Computed values

Calculations on F on O's site in amorphous InGaZnO4 (at an O site originally bonded to Ga at 1.86 Å, In at 2.17 Å, Zn at 2.18 Å, Zn at 2.19 Å) with HISS (remark: a learned potential made the glass; not checked against measurements; one site in one model) yield a transition level ε(+1/−1) measured down from the CBM of -0.33 eV. Calculations on the N_O defect in a-In-Ga-Zn-O with a cation ratio of In:Ga:Zn = 10:1:1 (at an O site originally bonded to Ga at 1.83 Å, Zn at 1.94 Å, In at 2.13 Å) with r2SCAN meta-GGA (remark: a learned potential made the glass; not checked against measurements, and a related check on crystals missed; a single hole may be bound too weakly; one site in one model; may include the glass's own relaxation) yield a transition level ε(+1/0) measured down from the CBM of 0.35 eV, a transition level ε(0/−1) measured down from the CBM of -0.46 eV, a transition level ε(+1/0) measured from the VBM of 0.81 eV and a transition level ε(0/−1) measured from the VBM of 1.62 eV. With HSE06 hybrid DFT, we obtain for the peroxide state of self-trapped holes (charge +2) in amorphous In-Ga oxide with cation ratio In:Ga = 1:2 (on atoms within a few Å of an O site at the top of the valence band, originally bonded to Ga at 1.95 Å, In at 2.14 Å, In at 2.23 Å) (remark: a learned potential made the glass; not checked against measurements, and a related check on crystals missed; one site in one model) a transition level ε(+2/0) measured down from the CBM of 1.49 eV and a transition level ε(+2/0) measured from the VBM of 1.40 eV. Calculations on amorphous gallium zinc oxide (1:1 Ga:Zn) with one O replaced by N (at an O site originally bonded to Ga at 1.80 Å, Zn at 1.85 Å, Zn at 1.96 Å) with r2SCAN meta-GGA (remark: a learned potential made the glass; not checked against measurements, and a related check on crystals missed; the RPA puts such levels lower in energy; one site in one model) yield a transition level ε(+1/−1) measured down from the CBM of 1.00 eV. With HSE06 hybrid DFT, we obtain for the N_O defect in a-In-Ga-Zn-O with a cation ratio of In:Ga:Zn = 2:1:3 (at an O site originally bonded to Zn at 1.88 Å, Zn at 1.92 Å, In at 2.04 Å) (remark: a learned potential made the glass; not checked against measurements, and a related check on crystals missed; the RPA puts such levels lower in energy; one site in one model; includes a lasting rearrangement of the glass) a transition level ε(+1/−1) measured down from the CBM of -0.02 eV. Calculations on the peroxide state of self-trapped holes (charge +2) in amorphous In-Ga oxide with cation ratio In:Ga = 2:1 (on atoms within a few Å of an O site at the top of the valence band, originally bonded to In at 2.06 Å, In at 2.10 Å, In at 2.28 Å) with HSE06 hybrid DFT (remark: a learned potential made the glass; not checked against measurements, and a related check on crystals missed; one site in one model) yield a transition level ε(+2/0) measured down from the CBM of 1.32 eV and a transition level ε(+2/0) measured from the VBM of 1.07 eV. With r2SCAN meta-GGA, we obtain for the N_O defect in a-In-Ga-Zn-O with a cation ratio of In:Ga:Zn = 1:1:2 (at an O site originally bonded to Zn at 1.94 Å, Zn at 2.00 Å, In at 2.12 Å, Ga at 2.14 Å) (remark: a learned potential made the glass; not checked against measurements, and a related check on crystals missed; a single hole may be bound too weakly; one site in one model) a transition level ε(+1/0) measured down from the CBM of 1.30 eV, a transition level ε(0/−1) measured down from the CBM of 0.86 eV, a transition level ε(+1/0) measured from the VBM of 0.13 eV and a transition level ε(0/−1) measured from the VBM of 0.57 eV. Calculations on the N_O defect in a-In-Ga-Zn-O with a cation ratio of In:Ga:Zn = 1:2:1 (at an O site originally bonded to Ga at 1.85 Å, Zn at 1.94 Å, In at 2.27 Å) with HISS (remark: a learned potential made the glass; not checked against measurements, and a related check on crystals missed; one site in one model) yield a transition level ε(+1/−1) measured down from the CBM of 1.50 eV and a transition level ε(+1/−1) measured from the VBM of 2.21 eV.